With ωB97M-V/SMD//B3LYP-D4, we obtain for the aqueous oxidation of the Si-H bond of Si(SiH3)3-H (a cluster model of silicon) by HO2⁻ (4 further explicit waters, etchant at 1 mol/L, multistep oxidation) (remark: this method missed its lab check) an E$_{el}$(reactant complex) − E$_{el}$(separated reactants) of -30.1 kJ/mol, a ΔE$_{elec}$ of TS1 (Si-O formation) vs. separated reactants of -24.1 kJ/mol, an electronic energy change on forming the intermediate adduct from the isolated reactants of -32.0 kJ/mol and an electronic energy of the product complex relative to the isolated reactants of -460.1 kJ/mol.

Calculations on the breaking of the Si-N bond by HF$_{2}$⁻(aq) in SiN_x modeled as the cluster Si(OH)$_{3}$-NHSiH$_{3}$ (A-type (associative) path, +1 explicit H2O, 1 M etchant) with ωB97M-V/SMD//B3LYP-D4 (remark: this method missed its lab check; with so few waters the separated reactants lie too high, so the etchant seems too reactive) yield an E$_{el}$(reactant complex) − E$_{el}$(separated reactants) of -54.3 kJ/mol, a ΔE$_{elec}$ of TS1 (Si-F formation) vs. separated reactants of -23.1 kJ/mol, a relative electronic energy of the first intermediate (adduct, separated reactants = 0) of -49.0 kJ/mol, an electronic energy of TS2 (2 H transfers) relative to the separated reactants of -3.1 kJ/mol, an INT2 (adduct) electronic energy relative to infinitely separated reactants of -74.2 kJ/mol and an electronic energy of the third saddle point (Si-N breaking) relative to the separated-reactant limit of -63.2 kJ/mol.

With ωB97M-V/SMD//B3LYP-D4, we obtain for the aqueous cleavage of the Ge-Ge bond of Ge(OH)2-Ge on an edge of a ten-atom cage cut from germanium and capped with H, as on a (100) face (a cluster model of germanium) by F⁻ (3 extra explicit H2O, [etchant] = 1 M, associative pathway) (remark: this method missed its lab check) an E$_{el}$(reactant complex) − E$_{el}$(separated reactants) of -55.9 kJ/mol, a ΔE$_{elec}$ of TS1 (Ge-F formation) vs. separated reactants of -10.0 kJ/mol, a relative electronic energy of the first intermediate (adduct, separated reactants = 0) of -34.9 kJ/mol, an electronic energy of TS2 (Ge–Ge bond cleavage) relative to separated reactants of 22.7 kJ/mol, an electronic energy of the bond-cleaved second intermediate (new substituent at the center) measured from the reactants at infinite separation of 21.8 kJ/mol and an electronic energy of TS3 (H transfer) relative to the separated reactants of 62.2 kJ/mol.

With ωB97M-V/SMD//B3LYP-D4, we obtain for the aqueous oxidation of the Ge-Ge bond of Ge(GeH3)3-GeH3 (a cluster model of germanium) by H2O2 with NH3 (3 further explicit waters, etchant at 1 mol/L, its parts already together, one-step oxidation) (remark: this method missed its lab check) an E$_{el}$(reactant complex) − E$_{el}$(separated reactants) of -33.5 kJ/mol and an electronic energy of the product complex relative to the isolated reactants of -371.8 kJ/mol.

Calculations on wet-etch cleavage of the Ge–O bond of Ge(GeH$_{3}$)(OH)$_{2}$–OGeH$_{3}$ (Ge native-oxide cluster model) by H$_{3}$PO$_{4}$(aq) (3 extra explicit H2O, [etchant] = 1 M, associative pathway) with ωB97M-V/SMD//B3LYP-D4 (remark: this method missed its lab check) yield an E$_{el}$(reactant complex) − E$_{el}$(separated reactants) of -61.3 kJ/mol, an electronic energy ΔE of transition state 1 (hydrogen transfer and Ge–O bond formation) referenced to the free reactants of -20.3 kJ/mol, an electronic energy change on forming the intermediate adduct from the isolated reactants of -50.6 kJ/mol and an electronic energy of the product complex relative to the isolated reactants of -57.1 kJ/mol.

With ωB97M-V/SMD//B3LYP-D4, we obtain for Si–F bond cleavage in Si(OH)$_{3}$-F by H2O in aqueous solution (associative route in pure H₂O, 6 explicit waters in addition to the reactants) (remark: this method missed its lab check) an E$_{el}$(reactant complex) − E$_{el}$(separated reactants) of -58.9 kJ/mol, a ΔE$_{elec}$ of TS1 (Si-O formation) vs. separated reactants of -35.9 kJ/mol, a relative electronic energy of the first intermediate (adduct, separated reactants = 0) of -38.9 kJ/mol, a relative electronic energy of TS2 (H transfer, separated reactants as zero) of -22.0 kJ/mol, an INT2 (adduct) electronic energy relative to infinitely separated reactants of -23.3 kJ/mol and an electronic energy of the third saddle point (Si-F breaking) relative to the separated-reactant limit of -0.6 kJ/mol.

Calculations on the aqueous oxidation of the Si-Sb bond of SiH2(OH)-SbH2 (a cluster model of antimony-doped silicon) by H2O2 with HCl (3 extra explicit H2O, preassociated etchant at 1 mol/L, multistep oxidation) with ωB97M-V/SMD//B3LYP-D4 (remark: this method missed its lab check) yield an E$_{el}$(reactant complex) − E$_{el}$(separated reactants) of -35.5 kJ/mol, an electronic energy ΔE of transition state 1 (hydrogen transfer and Si–O bond formation) referenced to the free reactants of 25.2 kJ/mol, an electronic energy change on forming the intermediate adduct from the isolated reactants of -5.2 kJ/mol and an electronic energy of the product complex relative to the isolated reactants of -498.3 kJ/mol.

Calculations on OH⁻ + N(CH$_{3}$)$_{4}$⁺ cleavage of the B-O bond, borosilicate glass cluster model B(OH)F-OSi(OH)$_{3}$, in water (3 extra explicit H2O, [preassociated etchant] = 1 M, associative mechanism) with ωB97M-V/SMD//B3LYP-D4 (remark: this method missed its lab check) yield an E$_{el}$(reactant complex) − E$_{el}$(separated reactants) of -103.8 kJ/mol, an electronic energy ΔE of transition state 1 (hydrogen transfer and B–O bond formation) referenced to the free reactants of -89.0 kJ/mol, an electronic energy change on forming the intermediate adduct from the isolated reactants of -152.1 kJ/mol, a TS2 electronic energy (B-O bond breaks, vs. free reactants) of -88.1 kJ/mol and an electronic energy of the product complex relative to the isolated reactants of -109.3 kJ/mol.

With ωB97M-V/SMD//B3LYP-D4, we obtain for the aqueous oxidation of the Si-Ge bond of Si(OH)2-Ge on an edge of a ten-atom cage cut from silicon and capped with H, as on a (100) face, with Si elsewhere (a cluster model of SiGe) by HO2⁻ (3 extra explicit H2O, [etchant] = 1 M, multistep oxidation pathway) (remark: this method missed its lab check) an E$_{el}$(reactant complex) − E$_{el}$(separated reactants) of -91.0 kJ/mol, a ΔE$_{elec}$ of TS1 (Si-O formation) vs. separated reactants of -50.0 kJ/mol, an electronic energy change on forming the intermediate adduct from the isolated reactants of -86.0 kJ/mol, an E$_{el}$(TS2) − E$_{el}$(separated reactants) for Ge-O bond formation, Si-Ge and O-O bond cleavage and H transfer of -60.4 kJ/mol and an electronic energy of the product complex relative to the isolated reactants of -528.6 kJ/mol.

Calculations on the aqueous cleavage of the Ge-O bond of Ge(SiH3)3-OH (a cluster model of SiGe) by HF (3 further explicit waters, etchant at 1 mol/L, direct path with no adduct) with ωB97M-V/SMD//B3LYP-D4 (remark: this method missed its lab check) yield an E$_{el}$(reactant complex) − E$_{el}$(separated reactants) of -34.6 kJ/mol, a transition-state electronic energy relative to separated reactants, Ge-F bond making, Ge-O scission and 4 H transfers of 19.3 kJ/mol and an electronic energy of the product complex relative to the isolated reactants of -52.9 kJ/mol.

Calculations on the aqueous cleavage of the Si-O bond of Si(CH3)(OH)2-OH (a cluster model of a low-k organosilicate) by water (helped by H3PO4) (3 further explicit waters, etchant at 1 mol/L, associative path) with ωB97M-V/SMD//B3LYP-D4 (remark: this method missed its lab check) yield an E$_{el}$(reactant complex) − E$_{el}$(separated reactants) of -50.1 kJ/mol, an electronic energy change from the isolated reactants to the first TS (silicon–oxygen bond formation and 2 hydrogen transfers) of 14.5 kJ/mol, an electronic energy change on forming the intermediate adduct from the isolated reactants of 4.8 kJ/mol, a ΔE$_{el}$(TS2, Si–O cleavage + 2 H transfers) vs. separated reactants of 17.5 kJ/mol and an electronic energy of the product complex relative to the isolated reactants of -43.8 kJ/mol.

With ωB97M-V/SMD//B3LYP-D4, we obtain for the aqueous cleavage of the Ge-Ge bond of GeH(GeH3)(OH)-GeH3 (a cluster model of germanium) by HF with H3O⁺ (3 further explicit waters, etchant at 1 mol/L, its parts already together, associative path) (remark: this method missed its lab check) an E$_{el}$(reactant complex) − E$_{el}$(separated reactants) of -54.6 kJ/mol, an electronic energy ΔE of transition state 1 (hydrogen transfer and Ge–F bond formation) referenced to the free reactants of -47.7 kJ/mol, a relative electronic energy of the first intermediate (adduct, separated reactants = 0) of -62.6 kJ/mol, an electronic energy of TS2 (Ge–Ge bond cleavage) relative to separated reactants of 78.2 kJ/mol, an electronic energy of the bond-cleaved second intermediate (new substituent at the center) measured from the reactants at infinite separation of 84.3 kJ/mol and an electronic energy of TS3 (H transfer) relative to the separated reactants of 84.7 kJ/mol.